Relaxed structures from a DFT study of W on Ti's site in TiO2 (P42/mnm)

They can include metastable forms and reference structures, such as a clean host or a free molecule. Learned potentials proposed many of the starting structures, and made any amorphous part.

A periodic cell (O96Ti47W, net moment 2 μB), relaxed in HSE06:
144
Lattice="0 9.1924 8.8595 9.1924 0 -8.8595 0 9.1924 -8.8595" pbc="T T T"
O 7.79 7.793 -14.741
O 8.306 5.492 -13.285
Ti 6.948 6.96 -13.302
O 5.493 8.305 -13.283
O 8.302 10.093 -13.271
Ti 6.907 11.494 -13.279
Ti 9.18 4.548 -11.815
O 7.791 7.79 -11.806
Ti 4.656 9.188 -11.807
O 5.997 10.599 -11.809
O 7.78 12.387 -11.812
O 8.295 5.479 -10.335
Ti 6.91 6.851 -10.318
O 5.484 8.301 -10.337
O 3.698 10.09 -10.331
O 8.303 10.093 -10.337
Ti 6.929 11.518 -10.331
O 5.493 12.904 -10.332
O 8.316 14.682 -10.334
O 7.787 3.182 -8.861
Ti 9.142 4.52 -8.852
O 5.996 5.994 -8.865
O 3.184 7.787 -8.861
O 7.788 7.788 -8.876
Ti 9.144 9.133 -8.856
Ti 4.638 9.247 -8.858
O 5.999 10.597 -8.863
O 3.176 12.366 -8.856
O 7.78 12.387 -8.858
Ti 4.638 13.82 -8.861
O 1.357 10.548 -8.848
O 5.977 15.167 -8.778
O 7.858 17.047 -8.782
Ti 6.828 2.285 -7.37
O 5.478 3.695 -7.389
O 3.701 5.484 -7.39
O 8.295 5.474 -7.384
Ti 2.364 6.905 -7.375
O 5.481 8.299 -7.385
O 3.701 10.093 -7.382
O 8.3 10.087 -7.392
Ti 6.921 11.537 -7.378
O 5.484 12.885 -7.373
O 8.309 14.692 -7.382
Ti 6.854 16.122 -7.394
O 8.284 0.916 -7.339
Ti 6.827 6.851 -7.339
O 0.921 8.289 -7.338
Ti 2.366 11.566 -7.327
O 5.995 1.408 -5.902
O 3.186 3.19 -5.911
O 7.778 3.196 -5.9
Ti 4.542 4.543 -5.874
Ti 9.152 4.588 -5.905
O 1.407 5.998 -5.902
O 5.993 5.995 -5.928
O 3.197 7.778 -5.9
O 7.788 7.788 -5.931
Ti 9.145 9.138 -5.942
Ti 0.056 9.249 -5.885
Ti 4.626 9.229 -5.901
O 1.406 10.599 -5.907
O 6.002 10.594 -5.906
O 3.193 12.385 -5.902
O 7.78 12.39 -5.912
Ti 4.656 13.837 -5.895
O 6.002 15.198 -5.898
O 8.308 10.102 -4.454
O 5.475 3.691 -4.435
O 3.689 5.475 -4.434
O 8.302 5.486 -4.433
Ti 2.293 6.91 -4.424
Ti 6.913 6.884 -4.382
O 0.901 8.302 -4.412
O 5.486 8.304 -4.43
O 3.701 10.086 -4.431
Ti 2.319 11.497 -4.375
Ti 6.922 11.478 -4.43
O 0.894 12.892 -4.428
O 5.49 12.902 -4.431
O 3.71 14.683 -4.43
O 3.189 3.184 -2.952
Ti 4.63 4.637 -2.95
O 5.969 5.972 -3.022
O 3.197 7.781 -2.954
O 7.825 7.826 -3.039
Ti 4.586 9.146 -2.954
Ti 9.183 9.185 -2.985
O 1.407 10.596 -2.952
O 5.999 10.602 -2.962
O 3.19 12.381 -2.954
O 7.784 12.385 -2.956
Ti 4.637 13.834 -2.978
O 1.409 15.191 -2.962
O 3.193 16.975 -2.956
O 1.408 5.996 -2.948
Ti 0.001 9.2 -2.936
Ti 0.061 13.794 -2.948
O 5.998 15.188 -2.943
Ti 2.38 2.345 -1.534
O 0.892 3.691 -1.474
O 3.705 5.485 -1.472
Ti 2.252 6.85 -1.473
Ti 6.902 6.9 -1.484
O 0.894 8.295 -1.477
O 5.484 8.31 -1.477
O 3.697 10.085 -1.476
O 8.278 10.089 -1.509
Ti 2.309 11.48 -1.457
Ti 6.811 11.48 -1.479
O 0.898 12.897 -1.478
O 5.482 12.89 -1.475
O 3.703 14.681 -1.475
Ti 2.364 16.082 -1.48
O 0.902 17.475 -1.509
W 0.036 0.035 0.001
O 1.407 5.998 -0.003
O 3.194 7.782 0.002
Ti 4.525 9.144 -0.002
O 1.409 10.603 -0.004
O 6.003 10.598 0.001
O 3.192 12.388 -0.002
Ti 4.574 13.764 0.01
Ti 0.028 13.865 -0.007
O 1.405 15.197 0
O 0.895 3.694 1.477
O 3.686 5.476 1.486
Ti 2.286 6.831 1.483
O 0.887 8.295 1.468
O 5.494 8.303 1.474
O 3.699 10.08 1.478
Ti 2.22 11.496 1.466
O 0.892 12.895 1.478
O 3.197 7.781 2.948
O 1.402 10.598 2.945
O 1.403 6.001 2.953
Ti 4.541 9.212 2.953
Ti 0.01 13.85 2.953
Ti 2.292 6.921 4.426
O 0.91 8.308 4.404
O 3.694 10.08 4.424
Ti 2.251 11.449 4.412
O 0.887 12.888 4.429
O 1.411 10.602 5.904

A periodic cell (O96Ti47W, charge +1, net moment 1 μB), relaxed in HSE06:
144
Lattice="0 9.1924 8.8595 9.1924 0 -8.8595 0 9.1924 -8.8595" pbc="T T T"
O 7.79 7.783 -14.765
O 8.304 5.492 -13.286
Ti 6.97 6.872 -13.266
O 5.492 8.3 -13.288
O 8.297 10.084 -13.276
Ti 6.888 11.459 -13.281
O 7.79 7.784 -11.809
Ti 4.646 9.16 -11.806
Ti 9.176 9.177 -11.782
O 5.999 10.597 -11.812
O 7.784 12.387 -11.809
Ti 9.169 13.842 -11.813
O 8.291 5.479 -10.335
Ti 6.892 6.821 -10.334
O 5.484 8.297 -10.336
O 3.701 10.091 -10.333
O 8.301 10.084 -10.334
Ti 6.92 11.532 -10.337
O 5.495 12.904 -10.333
O 8.306 14.695 -10.335
O 7.787 3.182 -8.86
Ti 9.138 4.523 -8.852
O 5.996 5.995 -8.86
O 3.184 7.786 -8.86
O 7.783 7.782 -8.86
Ti 9.136 9.128 -8.86
Ti 4.642 9.257 -8.865
O 6 10.597 -8.859
O 3.177 12.368 -8.859
O 7.784 12.384 -8.86
Ti 4.666 13.851 -8.859
Ti 6.819 2.279 -7.376
O 5.48 3.701 -7.383
O 3.708 5.486 -7.383
O 8.291 5.476 -7.384
Ti 2.372 6.91 -7.376
Ti 6.826 6.876 -7.381
O 5.485 8.296 -7.383
O 3.699 10.094 -7.385
O 8.302 10.085 -7.384
Ti 6.934 11.538 -7.384
O 5.495 12.904 -7.386
O 8.306 14.697 -7.386
O 8.274 0.896 -7.348
O 0.903 8.279 -7.349
Ti 2.366 11.578 -7.333
Ti 6.921 16.09 -7.339
O 5.994 1.411 -5.899
O 3.194 3.189 -5.902
O 7.781 3.193 -5.902
Ti 4.57 4.571 -5.882
Ti 9.115 4.576 -5.913
O 1.414 5.992 -5.898
O 6 6.005 -5.905
O 3.192 7.783 -5.902
O 7.784 7.789 -5.91
Ti 0.044 9.236 -5.878
Ti 9.173 9.17 -5.935
Ti 4.621 9.254 -5.907
O 1.404 10.6 -5.909
O 5.996 10.6 -5.908
O 3.192 12.389 -5.908
O 7.785 12.384 -5.909
Ti 4.637 13.825 -5.902
O 6.009 15.197 -5.918
O 5.487 3.71 -4.423
O 3.712 5.488 -4.423
O 8.3 5.491 -4.43
Ti 2.295 6.921 -4.424
Ti 6.874 6.965 -4.449
O 0.896 8.3 -4.416
O 5.493 8.304 -4.433
O 3.699 10.084 -4.43
O 8.301 10.088 -4.444
Ti 2.233 11.528 -4.392
Ti 6.922 11.49 -4.432
O 0.889 12.889 -4.429
O 5.489 12.904 -4.436
O 3.71 14.679 -4.436
O 3.198 3.19 -2.952
Ti 0.011 4.544 -2.955
Ti 4.637 4.637 -2.959
O 3.192 7.787 -2.951
O 7.783 7.79 -2.954
Ti 4.53 9.221 -2.955
O 1.401 10.6 -2.952
O 5.992 10.606 -2.961
O 3.188 12.387 -2.957
O 7.785 12.383 -2.958
Ti 4.577 13.771 -2.978
O 1.41 15.187 -2.961
O 6.006 15.191 -2.954
O 3.195 16.974 -2.957
O 1.408 5.995 -2.95
O 6.003 6.011 -2.942
Ti 2.394 2.359 -1.528
O 0.896 3.691 -1.476
O 3.704 5.487 -1.473
Ti 2.273 6.843 -1.477
Ti 6.867 6.953 -1.515
O 0.886 8.295 -1.475
O 5.498 8.301 -1.473
O 3.7 10.081 -1.477
O 8.275 10.09 -1.511
Ti 2.233 11.514 -1.461
Ti 6.823 11.479 -1.484
O 0.893 12.896 -1.477
O 5.48 12.894 -1.476
O 3.707 14.679 -1.477
Ti 2.361 16.089 -1.483
O 0.902 17.47 -1.511
W 0.039 0.038 0
O 1.351 1.35 0
O 1.407 5.999 -0.001
O 6.011 6.013 0
O 3.193 7.785 0
O 7.829 7.83 0
Ti 4.529 9.142 0.001
O 1.409 10.603 0.001
O 5.999 10.601 0
O 3.19 12.386 0
Ti 4.561 13.751 0.001
Ti 0.039 13.87 0.003
O 1.408 15.192 -0.001
O 0.893 3.693 1.474
O 3.705 5.487 1.473
Ti 2.267 6.837 1.476
O 0.885 8.293 1.475
O 5.497 8.299 1.475
O 3.698 10.08 1.476
Ti 2.285 11.448 1.458
O 0.895 12.897 1.478
O 1.407 5.999 2.951
O 3.196 7.783 2.951
Ti 4.579 9.12 2.953
O 1.408 10.593 2.951
Ti 0.08 13.795 2.952
Ti 2.267 6.888 4.426
O 0.892 8.297 4.417
O 3.697 10.081 4.428
Ti 2.337 11.421 4.393
O 0.891 12.891 4.431
Ti 0.043 9.235 5.879
O 1.409 10.595 5.909

A periodic cell (O96Ti47W, charge +2), relaxed in HSE06:
144
Lattice="0 9.1924 8.8595 9.1924 0 -8.8595 0 9.1924 -8.8595" pbc="T T T"
O 7.805 7.797 -14.782
O 8.304 5.494 -13.287
Ti 6.951 6.846 -13.258
O 5.496 8.303 -13.289
O 8.305 10.085 -13.3
O 7.794 7.789 -11.814
Ti 4.66 9.195 -11.801
Ti 9.164 9.163 -11.751
O 6.004 10.597 -11.811
O 7.786 12.385 -11.818
Ti 9.164 13.854 -11.812
O 8.293 5.484 -10.337
Ti 6.875 6.82 -10.339
O 5.485 8.294 -10.337
O 3.705 10.092 -10.331
O 8.298 10.078 -10.338
Ti 6.852 11.476 -10.332
O 5.492 12.903 -10.337
O 8.302 14.685 -10.333
O 7.778 3.198 -8.859
Ti 9.137 4.529 -8.853
O 5.994 5.994 -8.859
O 3.198 7.778 -8.859
O 7.786 7.786 -8.859
Ti 4.53 9.138 -8.865
Ti 9.119 9.12 -8.859
W 0.071 9.258 -8.859
O 6.01 10.604 -8.859
O 7.787 12.382 -8.859
Ti 9.141 13.75 -8.861
Ti 4.668 13.858 -8.859
O 8.296 0.883 -7.447
Ti 6.809 2.32 -7.378
O 5.482 3.705 -7.382
O 3.705 5.48 -7.382
O 8.294 5.484 -7.381
Ti 2.321 6.804 -7.377
Ti 6.821 6.872 -7.379
O 0.884 8.295 -7.448
O 5.484 8.293 -7.381
O 3.701 10.094 -7.387
O 8.298 10.078 -7.38
Ti 6.852 11.476 -7.388
O 5.492 12.902 -7.382
O 8.301 14.687 -7.387
Ti 6.963 16.083 -7.36
Ti 2.381 11.594 -7.328
Ti 9.163 9.163 -5.967
O 6.004 1.407 -5.913
O 3.196 3.189 -5.901
O 7.786 3.184 -5.912
Ti 4.534 4.537 -5.868
O 1.411 6 -5.913
O 6.004 6.011 -5.9
O 3.181 7.788 -5.913
O 7.789 7.794 -5.905
Ti 4.608 9.25 -5.91
O 1.398 10.598 -5.922
O 6.001 10.6 -5.909
O 3.193 12.392 -5.901
O 7.789 12.382 -5.9
Ti 4.65 13.844 -5.915
O 6.011 15.197 -5.912
Ti 0.012 9.211 -5.803
Ti 6.847 6.95 -4.46
Ti 6.946 2.369 -4.435
O 0.894 3.701 -4.428
O 5.493 3.713 -4.427
O 3.711 5.492 -4.427
O 8.303 5.496 -4.429
Ti 2.361 6.949 -4.438
O 0.893 8.307 -4.44
O 5.494 8.304 -4.432
O 3.701 10.086 -4.431
O 8.306 10.086 -4.419
Ti 2.2 11.509 -4.415
Ti 6.947 11.557 -4.421
O 0.892 12.892 -4.431
O 5.492 12.903 -4.432
O 3.713 14.685 -4.432
Ti 2.367 16.141 -4.423
O 3.2 3.193 -2.958
O 1.407 6.001 -2.951
O 3.189 7.79 -2.959
Ti 4.555 9.254 -2.955
O 1.397 10.597 -2.954
O 3.189 12.388 -2.958
Ti 4.537 13.728 -2.991
O 6.011 15.196 -2.959
Ti 0.057 4.602 -2.949
Ti 4.65 4.653 -2.944
O 6.004 6.011 -2.948
O 7.797 7.805 -2.937
O 6.001 10.603 -2.946
O 7.789 12.374 -2.947
O 1.407 15.196 -2.946
O 3.184 16.978 -2.947
Ti 2.403 2.379 -1.531
O 0.902 3.701 -1.473
O 3.709 5.491 -1.477
Ti 2.28 6.848 -1.471
Ti 6.882 6.971 -1.498
O 0.885 8.299 -1.479
O 5.494 8.301 -1.472
O 3.696 10.082 -1.479
Ti 2.226 11.497 -1.46
Ti 6.804 11.504 -1.482
O 0.89 12.888 -1.477
O 5.481 12.896 -1.477
O 3.706 14.673 -1.477
Ti 2.322 15.996 -1.48
O 8.295 10.076 -1.412
O 0.883 17.488 -1.412
O 1.372 1.372 0
O 3.187 3.187 0
O 1.411 6.01 -0.001
O 6.007 6.008 0
O 3.189 7.787 0
O 7.808 7.809 0
Ti 4.547 9.148 0.003
O 1.408 10.601 0
O 5.988 10.612 0.001
O 3.194 12.386 0
Ti 4.556 13.741 0
O 1.42 15.18 0
O 0.9 3.705 1.472
O 3.71 5.492 1.478
Ti 2.285 6.853 1.474
O 0.885 8.298 1.479
O 5.493 8.301 1.475
O 3.696 10.082 1.478
Ti 2.296 11.425 1.46
O 0.891 12.888 1.48
Ti 0.006 4.659 2.942
O 1.405 6.004 2.952
O 3.192 7.786 2.959
Ti 4.662 9.167 2.952
O 1.404 10.589 2.955
Ti 0.064 13.752 2.955
O 0.892 8.306 4.441
O 3.699 10.084 4.431
Ti 2.319 11.391 4.415
Ti 0.014 9.208 5.804
O 1.406 10.591 5.922

A periodic cell (O96Ti47W, charge +1, net moment 1 μB), relaxed in HSE06:
144
Lattice="0 9.1924 8.8595 9.1924 0 -8.8595 0 9.1924 -8.8595" pbc="T T T"
O 7.794 7.794 -14.789
O 8.302 5.494 -13.297
Ti 6.941 6.88 -13.265
O 5.491 8.303 -13.293
O 8.288 10.075 -13.31
Ti 6.942 11.542 -13.283
O 7.788 7.783 -11.82
Ti 4.653 9.173 -11.796
O 6.002 10.596 -11.814
O 7.788 12.377 -11.822
O 8.295 5.485 -10.341
Ti 6.911 6.857 -10.338
O 5.485 8.295 -10.342
O 3.703 10.086 -10.333
O 8.296 10.076 -10.338
Ti 6.836 11.47 -10.322
O 5.493 12.897 -10.338
O 8.294 14.686 -10.335
O 7.776 3.196 -8.864
O 5.996 5.996 -8.862
O 3.197 7.775 -8.862
O 7.778 7.777 -8.86
Ti 4.523 9.158 -8.851
Ti 9.18 9.178 -8.865
W 0.064 9.252 -8.859
O 6.004 10.599 -8.862
O 7.784 12.376 -8.861
Ti 9.133 4.546 -8.835
Ti 9.122 13.764 -8.848
O 8.289 0.88 -7.453
O 0.879 8.289 -7.453
Ti 6.813 2.336 -7.369
O 5.496 3.713 -7.373
O 3.715 5.496 -7.373
O 8.296 5.48 -7.383
Ti 2.343 6.811 -7.368
Ti 6.832 6.896 -7.412
O 5.484 8.293 -7.383
O 3.7 10.088 -7.391
O 8.279 10.066 -7.372
Ti 6.862 11.478 -7.373
O 5.494 12.9 -7.388
O 8.298 14.683 -7.389
Ti 6.903 16.14 -7.355
Ti 2.371 11.588 -7.316
Ti 9.162 9.161 -5.969
O 5.995 1.409 -5.918
O 3.194 3.195 -5.882
O 7.788 3.175 -5.913
Ti 4.53 4.53 -5.871
O 1.41 5.994 -5.918
O 6.004 6.006 -5.898
O 3.175 7.789 -5.914
O 7.787 7.789 -5.9
Ti 4.615 9.236 -5.885
O 1.391 10.585 -5.948
O 5.995 10.6 -5.909
O 3.201 12.398 -5.922
O 7.788 12.374 -5.906
Ti 4.645 13.838 -5.925
O 6.005 15.198 -5.921
Ti 0.043 9.239 -5.812
Ti 6.888 6.872 -4.488
O 0.883 8.288 -4.453
O 5.494 3.71 -4.425
O 3.71 5.493 -4.424
O 8.298 5.492 -4.435
Ti 2.346 6.946 -4.422
O 5.49 8.3 -4.433
O 3.704 10.083 -4.436
O 8.298 10.082 -4.417
Ti 2.291 11.476 -4.356
Ti 6.94 11.554 -4.415
O 0.89 12.897 -4.431
O 5.508 12.913 -4.444
O 3.722 14.7 -4.443
Ti 2.358 16.134 -4.412
O 3.201 3.196 -2.953
Ti 4.638 4.641 -2.955
O 1.405 6 -2.955
O 3.185 7.788 -2.964
O 1.362 10.553 -3.03
O 3.228 12.418 -3.029
Ti 4.583 13.777 -3.001
O 6.009 15.195 -2.966
Ti 0.051 4.582 -2.939
O 6.003 6.002 -2.95
O 7.8 7.798 -2.935
Ti 0.002 9.196 -2.897
Ti 4.621 9.182 -2.933
O 6.001 10.602 -2.95
O 7.788 12.375 -2.949
Ti 0.029 13.773 -2.939
O 1.411 15.193 -2.95
O 3.183 16.978 -2.949
Ti 2.405 2.38 -1.536
O 0.897 3.7 -1.479
O 3.705 5.492 -1.48
Ti 2.276 6.834 -1.461
Ti 6.935 6.925 -1.52
O 0.884 8.296 -1.478
O 5.494 8.294 -1.479
O 3.708 10.07 -1.48
Ti 2.296 11.486 -1.48
Ti 6.803 11.495 -1.468
O 0.879 12.899 -1.485
O 5.481 12.895 -1.478
O 3.704 14.672 -1.479
Ti 2.306 15.991 -1.467
O 8.289 10.072 -1.417
O 0.881 17.481 -1.415
O 1.362 1.363 -0.009
O 3.18 3.18 -0.005
Ti 4.673 4.671 -0.004
O 1.407 6.003 -0.004
O 6 6.001 -0.004
O 3.182 7.785 -0.001
O 7.805 7.807 -0.006
Ti 4.533 9.158 0.01
O 5.985 10.614 -0.001
Ti 4.571 13.756 -0.011
O 1.422 15.177 -0.001
O 1.36 10.553 0.066
O 3.224 12.417 0.072
Ti 2.261 11.48 1.4
O 0.895 3.702 1.468
O 3.708 5.494 1.471
Ti 2.288 6.861 1.489
O 0.874 8.279 1.487
O 5.492 8.298 1.471
O 3.698 10.076 1.475
O 0.884 12.891 1.477
Ti 0.016 4.642 2.964
O 1.408 5.996 2.952
O 3.182 7.787 2.952
Ti 4.611 9.22 2.968
O 1.39 10.582 2.969
Ti 0.028 13.807 2.956
O 0.889 8.297 4.442
O 3.697 10.081 4.424
Ti 2.27 11.415 4.38
O 0.889 12.891 4.43
Ti 0.016 9.211 5.803
O 1.399 10.586 5.919

A periodic cell (O96Ti47W, charge +2), relaxed in HSE06:
144
Lattice="0 9.1924 8.8595 9.1924 0 -8.8595 0 9.1924 -8.8595" pbc="T T T"
O 7.806 7.798 -14.783
O 8.305 5.495 -13.287
Ti 6.953 6.847 -13.258
O 5.498 8.304 -13.29
O 8.306 10.087 -13.3
O 7.796 7.79 -11.815
Ti 4.665 9.198 -11.803
Ti 9.166 9.163 -11.752
O 6.006 10.599 -11.812
O 7.787 12.386 -11.818
Ti 9.168 13.857 -11.814
O 8.295 5.485 -10.338
Ti 6.877 6.821 -10.34
O 5.486 8.296 -10.338
O 3.707 10.093 -10.331
O 8.3 10.079 -10.339
Ti 6.857 11.48 -10.334
O 5.494 12.904 -10.338
O 8.303 14.686 -10.334
O 7.781 3.198 -8.86
Ti 9.137 4.529 -8.855
O 5.996 5.995 -8.86
O 3.201 7.778 -8.86
O 7.788 7.787 -8.86
Ti 4.533 9.141 -8.867
Ti 9.121 9.122 -8.86
W 0.077 9.254 -8.86
O 6.011 10.604 -8.859
O 7.788 12.383 -8.86
Ti 9.144 13.755 -8.863
Ti 4.672 13.857 -8.86
O 8.297 0.884 -7.447
Ti 6.812 2.313 -7.38
O 5.484 3.705 -7.383
O 3.708 5.48 -7.383
O 8.296 5.485 -7.382
Ti 2.326 6.801 -7.379
Ti 6.823 6.874 -7.379
O 0.886 8.296 -7.45
O 5.486 8.294 -7.382
O 3.703 10.095 -7.388
O 8.3 10.079 -7.381
Ti 6.854 11.476 -7.391
O 5.493 12.903 -7.383
O 8.303 14.688 -7.388
Ti 6.964 16.085 -7.36
Ti 2.382 11.595 -7.329
Ti 9.166 9.163 -5.969
O 6.006 1.407 -5.914
O 3.198 3.19 -5.901
O 7.788 3.185 -5.913
Ti 4.536 4.538 -5.869
O 1.413 6.001 -5.914
O 6.005 6.012 -5.9
O 3.183 7.789 -5.914
O 7.79 7.795 -5.905
Ti 4.61 9.251 -5.912
O 1.4 10.599 -5.922
O 6.002 10.601 -5.909
O 3.195 12.393 -5.902
O 7.791 12.383 -5.901
Ti 4.649 13.847 -5.916
O 6.012 15.198 -5.912
Ti 0.01 9.216 -5.805
Ti 6.849 6.951 -4.461
O 3.701 0.893 -4.429
Ti 6.945 2.373 -4.437
O 0.895 3.702 -4.429
O 5.495 3.714 -4.428
O 3.712 5.493 -4.428
O 8.305 5.497 -4.43
Ti 2.36 6.953 -4.441
O 0.894 8.308 -4.442
O 5.495 8.305 -4.433
O 3.703 10.087 -4.432
O 8.307 10.087 -4.42
Ti 2.202 11.511 -4.415
Ti 6.946 11.56 -4.424
O 0.894 12.893 -4.431
O 5.493 12.904 -4.434
O 3.714 14.686 -4.433
Ti 2.365 16.144 -4.424
O 3.201 3.194 -2.959
Ti 0.06 4.604 -2.951
O 1.408 6.002 -2.951
O 3.19 7.791 -2.96
Ti 4.557 9.255 -2.957
O 1.398 10.598 -2.955
O 3.191 12.389 -2.959
Ti 4.539 13.729 -2.992
O 6.013 15.197 -2.96
Ti 4.649 4.656 -2.945
O 6.006 6.012 -2.948
O 7.798 7.807 -2.938
O 6.002 10.603 -2.947
O 7.79 12.374 -2.948
O 1.409 15.197 -2.946
O 3.185 16.979 -2.947
Ti 2.404 2.38 -1.532
O 0.903 3.702 -1.473
O 3.711 5.493 -1.478
Ti 2.283 6.85 -1.473
Ti 6.882 6.973 -1.499
O 0.887 8.3 -1.48
O 5.496 8.301 -1.473
O 3.698 10.083 -1.48
Ti 2.227 11.499 -1.461
Ti 6.81 11.503 -1.485
O 0.891 12.889 -1.478
O 5.483 12.896 -1.478
O 3.708 14.673 -1.478
Ti 2.331 15.996 -1.481
O 8.297 10.077 -1.413
O 0.885 17.489 -1.412
O 1.373 1.373 0
O 3.189 3.188 -0.001
O 1.413 6.011 -0.001
O 6.009 6.009 -0.001
O 3.191 7.788 -0.001
O 7.81 7.811 0
Ti 4.545 9.149 0.001
O 1.41 10.602 0
O 5.99 10.612 0
O 3.196 12.387 0
Ti 4.564 13.736 0
O 1.422 15.18 -0.001
O 0.902 3.706 1.472
O 3.711 5.493 1.477
Ti 2.284 6.851 1.472
O 0.887 8.299 1.478
O 5.494 8.302 1.474
O 3.697 10.083 1.477
Ti 2.297 11.427 1.459
O 0.892 12.889 1.48
Ti 0.006 4.658 2.94
O 1.406 6.006 2.951
O 3.193 7.787 2.958
Ti 4.661 9.165 2.95
O 1.406 10.59 2.954
Ti 0.065 13.753 2.952
O 0.893 8.307 4.441
Ti 2.32 11.392 4.414
Ti 0.012 9.213 5.803
O 1.407 10.592 5.921

A periodic cell (O96Ti47W, charge +1, net moment 1 μB), relaxed in HSE06:
144
Lattice="0 9.1924 8.8595 9.1924 0 -8.8595 0 9.1924 -8.8595" pbc="T T T"
O 7.783 7.789 -14.764
O 8.303 5.494 -13.289
Ti 6.915 6.944 -13.273
O 5.494 8.301 -13.284
O 8.298 10.086 -13.275
Ti 6.876 11.46 -13.278
Ti 9.187 4.534 -11.819
O 7.788 7.787 -11.809
Ti 4.632 9.158 -11.8
Ti 9.173 9.191 -11.784
O 5.998 10.601 -11.812
O 7.785 12.387 -11.81
O 8.29 5.482 -10.334
Ti 6.898 6.824 -10.335
O 5.482 8.301 -10.337
O 3.699 10.094 -10.333
O 8.301 10.085 -10.335
Ti 6.911 11.537 -10.335
O 5.494 12.904 -10.332
O 8.304 14.697 -10.332
O 7.787 3.184 -8.86
O 5.996 5.997 -8.861
O 3.183 7.788 -8.86
O 7.782 7.784 -8.86
Ti 9.141 9.135 -8.86
Ti 4.637 9.268 -8.866
O 5.999 10.599 -8.86
O 7.784 12.386 -8.86
Ti 4.664 13.851 -8.861
Ti 9.135 4.535 -8.849
Ti 6.825 2.286 -7.374
O 5.48 3.703 -7.383
O 3.708 5.488 -7.384
O 8.294 5.476 -7.384
Ti 2.376 6.914 -7.375
Ti 6.818 6.89 -7.386
O 5.485 8.296 -7.384
O 3.699 10.096 -7.384
O 8.302 10.086 -7.385
Ti 6.944 11.539 -7.381
O 5.495 12.906 -7.385
O 8.306 14.698 -7.384
O 8.273 0.898 -7.349
O 0.901 8.28 -7.348
Ti 2.366 11.578 -7.333
Ti 6.874 16.134 -7.344
O 5.993 1.414 -5.899
O 3.188 3.195 -5.902
O 7.783 3.193 -5.903
Ti 4.575 4.575 -5.884
Ti 9.125 4.565 -5.915
O 1.411 5.996 -5.898
O 6.001 6.004 -5.906
O 3.193 7.784 -5.902
O 7.786 7.788 -5.911
Ti 0.051 9.245 -5.879
Ti 4.619 9.242 -5.899
Ti 9.18 9.164 -5.936
O 1.405 10.6 -5.91
O 5.998 10.6 -5.908
O 3.194 12.389 -5.908
O 7.785 12.387 -5.909
Ti 4.647 13.821 -5.903
O 6.004 15.203 -5.917
Ti 6.954 6.885 -4.453
O 5.486 3.71 -4.425
O 3.711 5.49 -4.423
O 8.299 5.494 -4.436
Ti 2.277 6.916 -4.422
O 0.895 8.301 -4.418
O 5.491 8.304 -4.43
O 3.699 10.086 -4.433
O 8.299 10.087 -4.442
Ti 2.308 11.471 -4.385
Ti 6.912 11.473 -4.431
O 0.892 12.888 -4.427
O 5.49 12.905 -4.437
O 3.71 14.68 -4.435
O 3.196 3.194 -2.952
Ti 4.624 4.644 -2.96
O 1.408 6 -2.951
O 3.196 7.786 -2.952
O 7.789 7.784 -2.955
Ti 4.608 9.121 -2.959
O 1.408 10.595 -2.953
O 5.995 10.606 -2.961
O 3.194 12.381 -2.958
O 7.784 12.386 -2.958
Ti 4.589 13.787 -2.978
O 1.413 15.187 -2.962
O 6.003 15.193 -2.954
O 3.194 16.976 -2.957
O 6.009 6.006 -2.943
Ti 0.058 13.744 -2.947
Ti 2.384 2.368 -1.527
O 0.896 3.693 -1.478
O 3.705 5.488 -1.475
Ti 2.262 6.848 -1.475
Ti 6.928 6.892 -1.521
O 0.886 8.296 -1.475
O 5.498 8.3 -1.477
O 3.699 10.084 -1.475
O 8.275 10.09 -1.513
Ti 2.319 11.434 -1.458
Ti 6.821 11.477 -1.481
O 0.893 12.9 -1.479
O 5.481 12.895 -1.476
O 3.707 14.679 -1.477
Ti 2.355 16.089 -1.482
O 0.902 17.472 -1.511
W 0.037 0.038 0
O 1.35 1.351 0
O 3.177 3.177 0
O 1.407 6.001 -0.001
O 6.011 6.013 0
O 3.194 7.786 -0.001
O 7.829 7.831 -0.001
Ti 4.536 9.141 0.008
O 1.409 10.603 -0.001
O 6 10.602 -0.001
O 3.191 12.387 0
Ti 4.563 13.755 -0.001
Ti 0.04 13.873 -0.005
O 1.408 15.194 -0.001
O 0.895 3.694 1.473
O 3.704 5.488 1.473
Ti 2.281 6.839 1.479
O 0.885 8.296 1.474
O 5.498 8.3 1.473
O 3.701 10.079 1.477
Ti 2.221 11.519 1.458
O 0.894 12.897 1.476
O 3.194 7.786 2.95
O 1.41 5.999 2.951
Ti 4.511 9.192 2.952
O 1.402 10.6 2.952
Ti 0.005 13.863 2.962
Ti 2.266 6.878 4.427
O 0.892 8.298 4.415
O 3.693 10.085 4.425
Ti 2.289 11.469 4.389
O 0.89 12.892 4.432
Ti 0.043 9.237 5.877
O 1.407 10.598 5.908
